Simulation summary

Compound; Symmetry; Theory; Result
CoPdP; P4/nmm; r2SCAN meta-GGA; "rms displacement along one axis at 0 K (Co) 0.037 Å; rms displacement along one axis at 0 K (Pd) 0.040 Å; rms displacement along one axis at 0 K (P) 0.044 Å"
antiferroelectric NaCN; Pmmn; r2SCAN meta-GGA; "rms displacement along one axis at 0 K (Na) 0.073 Å; rms displacement along one axis at 0 K (C) 0.088 Å; rms displacement along one axis at 0 K (N) 0.085 Å"
CsBe2(BO3)F2; R32; r2SCAN meta-GGA; "rms displacement along one axis at 0 K (Cs) 0.050 Å; rms displacement along one axis at 0 K (Be) 0.060 Å; rms displacement along one axis at 0 K (B) 0.053 Å; rms displacement along one axis at 0 K (O) 0.058 Å; rms displacement along one axis at 0 K (F) 0.071 Å"
Zr2TiPd4Sb4; I-42m; r2SCAN meta-GGA; "rms displacement along one axis at 0 K (Zr) 0.035 Å; rms displacement along one axis at 0 K (Ti) 0.043 Å; rms displacement along one axis at 0 K (Pd) 0.036 Å; rms displacement along one axis at 0 K (Sb) 0.035 Å"
NiP; Pbca; r2SCAN meta-GGA; "rms displacement along one axis at 0 K (Ni) 0.040 Å; rms displacement along one axis at 0 K (P) 0.046 Å"
LaScTeO6; P-31c; r2SCAN meta-GGA; "rms displacement along one axis at 0 K (La) 0.035 Å; rms displacement along one axis at 0 K (Sc) 0.042 Å; rms displacement along one axis at 0 K (Te) 0.029 Å; rms displacement along one axis at 0 K (O) 0.057 Å"
La2SiO5; C2/c; r2SCAN meta-GGA; "rms displacement along one axis at 0 K (La) 0.034 Å; rms displacement along one axis at 0 K (Si) 0.042 Å; rms displacement along one axis at 0 K (O) 0.061 Å"
La2NiPtO6; P2_1/c; r2SCAN+U; "rms displacement along one axis at 0 K (La) 0.033 Å; rms displacement along one axis at 0 K (Ni) 0.039 Å; rms displacement along one axis at 0 K (Pt) 0.025 Å; rms displacement along one axis at 0 K (O) 0.057 Å"
Zr4NbC5; I4/mmm; r2SCAN meta-GGA; "rms displacement along one axis at 0 K (Zr) 0.030 Å; rms displacement along one axis at 0 K (Nb) 0.035 Å; rms displacement along one axis at 0 K (C) 0.052 Å"
BaSrCa2Se4; P2/m; r2SCAN+rVV10; "rms displacement along one axis at 0 K (Ba) 0.038 Å; rms displacement along one axis at 0 K (Sr) 0.044 Å; rms displacement along one axis at 0 K (Ca) 0.053 Å; rms displacement along one axis at 0 K (Se) 0.044 Å"
MgCd2O3; P-3m1; r2SCAN meta-GGA; "rms displacement along one axis at 0 K (Mg) 0.052 Å; rms displacement along one axis at 0 K (Cd) 0.035 Å; rms displacement along one axis at 0 K (O) 0.057 Å"
La6RhO12; R-3; r2SCAN meta-GGA; "rms displacement along one axis at 0 K (La) 0.033 Å; rms displacement along one axis at 0 K (Rh) 0.031 Å; rms displacement along one axis at 0 K (O) 0.060 Å"
La2BiNiO6; P21/c; r2SCAN+U; "rms displacement along one axis at 0 K (La) 0.035 Å; rms displacement along one axis at 0 K (Bi) 0.029 Å; rms displacement along one axis at 0 K (Ni) 0.040 Å; rms displacement along one axis at 0 K (O) 0.062 Å"
ThCr2Si2-type LaCo2Si2; I4/mmm; r2SCAN meta-GGA; "rms displacement along one axis at 0 K (La) 0.034 Å; rms displacement along one axis at 0 K (Co) 0.040 Å; rms displacement along one axis at 0 K (Si) 0.048 Å"
La4Al2O9; P2_1/c; r2SCAN meta-GGA; "rms displacement along one axis at 0 K (La) 0.033 Å; rms displacement along one axis at 0 K (Al) 0.043 Å; rms displacement along one axis at 0 K (O) 0.060 Å"
Hg2GeSiP4; I-4; r2SCAN meta-GGA; "rms displacement along one axis at 0 K (Hg) 0.041 Å; rms displacement along one axis at 0 K (Ge) 0.041 Å; rms displacement along one axis at 0 K (Si) 0.048 Å; rms displacement along one axis at 0 K (P) 0.048 Å"
Cd4Be3Si3O12S; P-43n; r2SCAN meta-GGA; "rms displacement along one axis at 0 K (Cd) 0.040 Å; rms displacement along one axis at 0 K (Be) 0.058 Å; rms displacement along one axis at 0 K (Si) 0.041 Å; rms displacement along one axis at 0 K (O) 0.056 Å; rms displacement along one axis at 0 K (S) 0.050 Å"
Ir4Si5; P2_1/m; r2SCAN meta-GGA; "rms displacement along one axis at 0 K (Ir) 0.028 Å; rms displacement along one axis at 0 K (Si) 0.044 Å"
Sr2Np2O7; P2_1/m; r2SCAN meta-GGA; "rms displacement along one axis at 0 K (Sr) 0.040 Å; rms displacement along one axis at 0 K (Np) 0.026 Å; rms displacement along one axis at 0 K (O) 0.061 Å"
2H-PbI2; P-3m1; r2SCAN+rVV10; "rms displacement along one axis at 0 K (Pb) 0.045 Å; rms displacement along one axis at 0 K (I) 0.050 Å"
Mn3Fe2Ge3O12 garnet; -; r2SCAN+U; "rms displacement along one axis at 0 K (Mn) 0.050 Å; rms displacement along one axis at 0 K (Fe) 0.039 Å; rms displacement along one axis at 0 K (Ge) 0.035 Å; rms displacement along one axis at 0 K (O) 0.058 Å"
CaAl2SiO4(OH)4; I4_1/a; r2SCAN meta-GGA; "rms displacement along one axis at 0 K (Ca) 0.046 Å; rms displacement along one axis at 0 K (Al) 0.044 Å; rms displacement along one axis at 0 K (H) 0.138 Å; rms displacement along one axis at 0 K (Si) 0.040 Å; rms displacement along one axis at 0 K (O) 0.055 Å"
Mg2ZnN2; C2/m; r2SCAN meta-GGA; "rms displacement along one axis at 0 K (Mg) 0.052 Å; rms displacement along one axis at 0 K (Zn) 0.044 Å; rms displacement along one axis at 0 K (N) 0.055 Å"
ThIr3B2; P6/mmm; r2SCAN meta-GGA; "rms displacement along one axis at 0 K (Th) 0.030 Å; rms displacement along one axis at 0 K (Ir) 0.031 Å; rms displacement along one axis at 0 K (B) 0.063 Å"